With r2SCAN, we obtain for monoclinic AlGaS<sub>3</sub> in Cc, no. 9 (+0.75% biaxial strain in the (001) plane) an atomic volume of 22.1 Å^3/atom.

Calculations on rhombohedral SnSi<sub>4</sub>Ge<sub>5</sub> in R3m, no. 160 with LDA yield an atomic volume of 22.5 Å^3/atom.

With PET-MAD-S 1.6 (machine-learned potential), we obtain for SnSi9 in I-4m2 (-0.5% uniaxial strain along [001]) an atomic volume of 21.4 Å^3/atom.

With MACE-MPA-0 (machine-learned potential), we obtain for YSc3InN5 in Imm2 (at 10 GPa) an atomic volume of 11.8 Å^3/atom.

Calculations on trigonal MoW<sub>2</sub>N<sub>3</sub> in P3m1, no. 156 with PBE yield an atomic volume of 11.9 Å^3/atom.

Calculations on Ni₂AsBr in P6̄m2 (at 15 GPa) with MACE-MPA-0 (machine-learned potential) (remark: doubtful: it relaxed to a cell whose proportions differ from the given one's by over 8%) yield an atomic volume of 14.6 Å^3/atom.

With PBEsol, we obtain for trigonal Cd<sub>2</sub>HgS<sub>2</sub>Se in P3m1, no. 156 an atomic volume of 26.0 Å^3/atom.

Calculations on CdZnSn2O6 in R3 (-1.5% uniaxial strain along [11-20]) with LDA yield an atomic volume of 11.9 Å^3/atom.

With MEAM (force field), we obtain for MnFe6Co in P4/mmm (P4/mmm order with 100% unlike pairs) an atomic volume of 11.7 Å^3/atom.

With PBEsol, we obtain for MnFeTi4O8 in F-43m an atomic volume of 10.7 Å^3/atom.

Calculations on monoclinic Hf<sub>5</sub>Sr in P2/m, no. 10 (+0.75% uniaxial strain along [010]) with PET-OMAD-S (machine-learned potential) yield an atomic volume of 24.0 Å^3/atom.

Calculations on trigonal Mg<sub>5</sub>Au<sub>6</sub>Ag in P3m1, no. 156 with PBEsol yield an atomic volume of 18.0 Å^3/atom.